Computed values

Crystal & Case & Functional & Remark & ¹⁷O quadrupole coupling constant (C_Q) [MHz] \\
\hline
a-InGaZnO4 cooled at a rate of 270 × 10¹² K/s & O atom (bonded to 1 In and 3 Zn; 3.61 Å from the defect) at interstitial H (charge +1; as a hydroxyl; nearest metals Ga at 2.3 Å, Ga at 2.7 Å, Zn at 2.7 Å, In at 2.8 Å and Zn at 3.0 Å) & LAK on r²SCAN geometries & such values missed their lab check; a learned potential made the glass & 2.43 \\